- FeOsO<sub>4</sub> (I4<sub>1</sub>md, #109), 300 K: r2SCAN+U frequency below which heat is carried in 100 nm grains (50%) 95 cm-1, frequency below which heat is carried in 100 nm grains (90%) 234 cm-1
- Dy<sub>2</sub>OS<sub>2</sub> (P2<sub>1</sub>/c, #14), 300 K: r2SCAN frequency below which heat is carried in 100 nm grains (50%) 55 cm-1, frequency below which heat is carried in 100 nm grains (90%) 160 cm-1
- tetragonal CoSr3ON2 (P4/mmm, #123), temperature: 300 K: r2SCAN frequency below which heat is carried in 100 nm grains (50%) 94 cm-1, frequency below which heat is carried in 100 nm grains (90%) 180 cm-1
- K<sub>4</sub>CdP<sub>2</sub> (R-3m, #166), 300 K: r2SCAN+rVV10 frequency below which heat is carried in 100 nm grains (50%) 39 cm-1, frequency below which heat is carried in 100 nm grains (90%) 113 cm-1
- AgBiP2S6 (P-1), at 300 K: r2SCAN+rVV10 frequency below which heat is carried in 100 nm grains (50%) 25 cm-1, frequency below which heat is carried in 100 nm grains (90%) 135 cm-1
- double perovskite NaCa<sub>2</sub>IO<sub>6</sub>, 300 K: r2SCAN frequency below which heat is carried in 100 nm grains (50%) 69 cm-1, frequency below which heat is carried in 100 nm grains (90%) 226 cm-1
- SrMnGe<sub>2</sub>O<sub>6</sub> (C2/c, #15), 600 K: r2SCAN+U frequency below which heat is carried in 100 nm grains (50%) 66 cm-1, frequency below which heat is carried in 100 nm grains (90%) 257 cm-1
- chalcopyrite BeSnAs<sub>2</sub>, 600 K: r2SCAN frequency below which heat is carried in 100 nm grains (50%) 67 cm-1, frequency below which heat is carried in 100 nm grains (90%) 160 cm-1
- tapiolite-(Mn) (MnTa<sub>2</sub>O<sub>6</sub>), 600 K: r2SCAN+U frequency below which heat is carried in 100 nm grains (50%) 85 cm-1, frequency below which heat is carried in 100 nm grains (90%) 298 cm-1
- Zr2ON2 (I4/mmm), at 300 K: r2SCAN frequency below which heat is carried in 100 nm grains (50%) 101 cm-1, frequency below which heat is carried in 100 nm grains (90%) 443 cm-1
- YVSe<sub>4</sub> (P-1, #2), 300 K: r2SCAN+rVV10 frequency below which heat is carried in 100 nm grains (50%) 30 cm-1, frequency below which heat is carried in 100 nm grains (90%) 93 cm-1
- Ba2Lu2O5 (Ima2), at 600 K: r2SCAN frequency below which heat is carried in 100 nm grains (50%) 42 cm-1, frequency below which heat is carried in 100 nm grains (90%) 242 cm-1
- AgCoS2 (P63/mmc), at 300 K: r2SCAN frequency below which heat is carried in 100 nm grains (50%) 133 cm-1, frequency below which heat is carried in 100 nm grains (90%) 256 cm-1
- sulvanite Cu<sub>3</sub>VS<sub>4</sub>, 600 K: r2SCAN frequency below which heat is carried in 100 nm grains (50%) 50 cm-1, frequency below which heat is carried in 100 nm grains (90%) 80 cm-1
- CdCl2-type CdBr<sub>2</sub> (R-3m, #166), 300 K: r2SCAN+rVV10 frequency below which heat is carried in 100 nm grains (50%) 42 cm-1, frequency below which heat is carried in 100 nm grains (90%) 96 cm-1
- Li<sub>4</sub>NCl (R-3m, #166), 300 K: r2SCAN frequency below which heat is carried in 100 nm grains (50%) 117 cm-1, frequency below which heat is carried in 100 nm grains (90%) 342 cm-1